Simulation summary

W5Se8Te2 [P3m1], on the lattice of Pt5Se8Te2; r²SCAN+rVV10; near-Fermi-level density of states (DOS, window half-width ≈ 0.4 eV): 0.763 states/eV per atom